Computed values

Compound  Symmetry  Case  Method  Remark  Result
MoMnFeAl  P4mm  +3.6% biaxial strain in the (100) plane  DFT (PBEsol)  -  calculated band-gap energy 0.0 eV
Ru2InSn  P4/mmm  -  RPA@r2SCAN  -  formation energy per atom -0.1 eV per atom
NbOFBr₂  C2, monoclinic  -  r2SCAN+D3(BJ)  -  softest optical mode frequency at q = 0 (negative if unstable) 46.70 cm^-1
NiSiGe  Pmn2₁, orthorhombic  lattice parameters set to PtSiGe values  DFT (PBEsol)  -  calculated band-gap energy 0.0 eV
Ag3AlGa2O6  C2/m  -  DFT (PBEsol)  -  G_VRH 54.14 GPa; polycrystalline Young's modulus (Hill) 146.0 GPa; highest zone-center phonon frequency of the computed cell 665.8 cm^-1; ΔE_mix vs. R3̄m AgAlO₂ and R3̄m AgGaO₂ 3.984 meV/atom; ν_VRH 0.349; v_L (polycrystal) 5.770 km s⁻¹
Ga₂AlPAs₂  I4̄m2, tetragonal  -  DFT (LDA)  -  S-wave velocity of the polycrystalline material 3.204 km s⁻¹; Debye temperature (elastic) 381.0 K
PdCu7  Fm-3m  -  DFT (PBEsol)  without LO-TO splitting  top zone-centre optical mode 278 cm^-1
KGaGeSe₂S₂  C2, monoclinic  -  AK13  -  harmonic mean of the directional hole effective masses 2.466 m_0